{"compound": "PbZrO3", "space_group": "Pbam", "system": "S substituting for O (site 5 of 5), 1 in 24", "method": "r2SCAN+rVV10", "ΔE_sub [eV]": 3.03}
{"compound": "GaSc₂YC", "space_group": "P4/mmm, tetragonal", "method": "DFT-r2SCAN", "compression modulus [GPa]": 98}
{"compound": "Al₅Co₃Ru₂", "space_group": "P4/mmm, tetragonal", "method": "DFT-r2SCAN", "density of states within about 0.2 eV of the Fermi energy [states/eV per atom]": 0.388}
{"compound": "AlTi₈", "space_group": "I4/mmm, tetragonal", "system": "point defect Ta_Ti (next to 2 Al and 10 Ti), 1 in 24", "method": "r2SCAN+SOC", "density of states within about 0.4 eV of the Fermi energy [states/eV per atom]": 1.210}
{"compound": "Zn₄Ag₄Au₅(1 1 0) surface", "space_group": "I4/m, tetragonal", "system": "7.1 Å film", "method": "DFT-r2SCAN", "γ_surf [J/m2]": 1.07}
{"compound": "SnPd₈As₂(1 0 0) surface", "space_group": "P-1, triclinic", "system": "4.5 Å film", "method": "PET-MAD-S 1.6 (machine-learned potential)", "γ_surf [J/m2]": 1.22}
{"compound": "MoTiSe₄", "space_group": "C2/m, monoclinic", "system": "sheet, 1 layer", "method": "r2SCAN+rVV10", "formation energy per atom [eV atom⁻¹]": -0.81}
{"compound": "SnAu₅", "space_group": "C2/m, monoclinic", "method": "DFT-r2SCAN", "remark": "doubtful: two programs disagree under PBEsol", "extinction coefficient at 589 nm": 4.361, "index of refraction at 193 nm": 1.486}
{"compound": "NiCa₂N₂", "space_group": "I4/mmm, tetragonal", "system": "point defect O_N, 1 in 12", "method": "r2SCANh", "computed maximum gap around the Fermi energy [eV]": 1.495, "computed E_LUMO − E_HOMO [eV]": 1.495, "M_tot per cell [Bohr magnetons]": 1, "maximum spin magnetic moment on a single atom [Bohr magnetons]": 1.239}
{"compound": "CaOBr", "space_group": "C2/m", "method": "rVV10", "remark": "without LO-TO splitting", "highest Γ-point phonon frequency [cm^-1]": 798}
{"compound": "In₃AlCd₂O₈", "space_group": "R-3m, rhombohedral", "method": "DFT-r2SCAN", "average volume per atom [A^3/atom]": 13.0}
{"compound": "Ti5Si3", "space_group": "P63/mcm", "system": "Cd substituting for Si, 1 in 12", "method": "TM", "density of states within about 0.4 eV of the Fermi energy [states/eV per atom]": 0.724}
{"compound": "Cd₂MgS₃", "system": "(10-10) film, about 10 Å thick ({211} on the underlying cubic axes)", "method": "N12-SX", "computed electronic band gap [eV]": 1.50}
{"compound": "AlIn₃As₂Sb₂", "space_group": "P3m1, trigonal", "method": "DFT-r2SCAN", "formation energy per atom [eV atom⁻¹]": -0.29}
{"compound": "AgScSrTe₂Se", "space_group": "Cmc2₁, orthorhombic", "method": "r2SCAN+rVV10", "electron effective mass m* [m0]": 0.76}
{"compound": "Hg₃MnSe₄", "space_group": "P-43m, cubic", "system": "point defect Fe_Mn, 1 in 4", "method": "PBEsol+DMFT", "largest screened d-shell local moment in the paramagnetic phase [Bohr magnetons]": 4.537, "max. d-shell μ_inst [Bohr magnetons]": 4.579}
{"compound": "Ag2Al3", "space_group": "R-3m", "system": "(10-11) surface, 5.1 Å film", "method": "DFT-PBEsol", "WF [eV]": 4.34}
{"compound": "GaAg₂SrS₄(1 0 0) surface", "space_group": "I-42m, tetragonal", "system": "13.5 Å film", "method": "DFT-PBEsol", "remark": "doubtful: the cells may differ in a second way, such as a distortion that only some of them made, so their differences needn't come from the stated change", "γ_surf [J/m2]": 0.45}
{"compound": "Hf3Zn2", "space_group": "P4/mmm", "system": "(101) surface, 9.5 Å film", "method": "optPBE-vdW", "remark": "doubtful: it includes the strain energy of another functional's geometry", "γ_surf [J/m2]": 1.88}
{"compound": "SnV₇", "space_group": "I4/mmm, tetragonal", "method": "DFT (LDA)", "density of states within about 0.4 eV of the Fermi energy [states/eV per atom]": 1.239}
{"compound": "SrCa3Au2Zn6", "space_group": "Pm", "method": "DFT-PBEsol", "formation energy per atom [eV atom⁻¹]": -0.41}
{"compound": "La2CuZn4Al3", "space_group": "P-4m2", "system": "neutral La-on-Zn antisite (site 3 of 3), 30-atom cell, from the pure elements", "method": "DFT-HSE06", "remark": "doubtful: it includes the strain energy of another functional's geometry", "defect formation enthalpy ΔH_f [eV]": 1.72}
{"compound": "BiSnIn", "space_group": "F-43m, cubic", "system": "point defect Tl_In, 1 in 8", "method": "PET-OMat-S (machine-learned potential)", "ΔE_sub [eV]": -0.07}
{"compound": "UO2", "space_group": "Fm-3m", "system": "Cl substituting for O, 1 in 16", "method": "v2-sregTM", "M_tot per cell [Bohr magnetons]": 17, "maximum spin magnetic moment on a single atom [Bohr magnetons]": 2.096}